| formula | theory | remark | reaction energy of formation from gaseous CH4 and gaseous H2 [eV] |
|---|---|---|---|
| cyclo[C(C(C)(CH))CHCHCCHCH] adsorbed on Ru(10-11) | optB88-vdW//rev-vdW-DF2 | the same calculation in rev-vdW-DF2 missed its lab check | 8.39 |